Computed values

lithium silver chloride Li4AgCl5 (C2/m) by r2SCAN+rVV10 -> net spin moment 0.0 μB per atom
calcium magnesium zirconium nitride CaMgZr2N4 (I-4m2) by r²SCAN -> density 5.09 g/cm³, ΔE vs. competing phases 80 meV atom⁻¹, cohesive energy per atom 5.90 eV atom⁻¹
Be2C (Fm-3m) by PBEsol, Reuss's bound at 300 K -> PBEsol Reuss bulk modulus K_R at 300 K 195.1 GPa
lithium manganese antimonide LiMnSb (P4/nmm) by HSE06 -> calculated E_g 1.3 eV
iridium zinc germanide Ir4Zn3Ge (Im-3m) by r2SCAN, quasi-harmonic to first order -> mean linear thermal expansion coefficient at 300 K from r2SCAN 10.0 ×10⁻⁶ K⁻¹, r²SCAN mean coefficient of linear thermal expansion (CLTE) between 300 and 1000 K 10.3 ×10⁻⁶ K⁻¹, average Grüneisen parameter at 300 K (r2SCAN) 2.45, (∂P/∂T)_V at 300 K (r2SCAN) 7.12 MPa/K
Ti3Se2S4 (C2/m), temperature: 600, bands: hse06, doping: 21 by Boltzmann transport at a constant relaxation time (r2SCAN's bands fitted to HSE06's, with spin-orbit coupling) -> Seebeck coefficient at 600 K and an electron concentration of 10²¹ cm⁻³ in the constant relaxation time approximation -128 μV/K, conductivity mass for n-type doping of 10²¹ cm⁻³ at 600 K 0.82 mₑ, Fermi surface complexity factor at an electron concentration of 10²¹ cm⁻³ and 600 K 5.1, peak thermoelectric power factor (PF) for electrons at 600 K with a constant relaxation time of 10 fs 56.4 μW/(cm K²), n-type PF_max (best axis, 600 K, τ = 10 fs) 83.6 μW/(cm K²), peak σS² along the most favorable axis relative to σS² along the least favorable axis at equal n-type doping (600 K) 13.5
lithium copper phosphide LiCu2P2 (I4/mmm), element: Li by a learned potential, harmonic, on a structure that the potential relaxed and DFT didn't -> minimum optical mode frequency at Γ from a machine-learning force field (MLFF, imaginary modes negative) 96 1/cm, ω_max(Γ) (MLIP, no LO-TO splitting) 540 1/cm, MLIP-predicted frequency of the softest cell-doubling mode (negative for an unstable mode) 56 1/cm, frequency of the most unstable phonon mode with a machine-learned interatomic potential (negative, or 0 if all modes are stable) 0 1/cm, MLIP maximum phonon frequency 540 1/cm, mean phonon frequency ⟨ω⟩ (MLIP) 210 1/cm
Si3H2S (C2/m) by HSE06+D3 -> volume 18 A^3/atom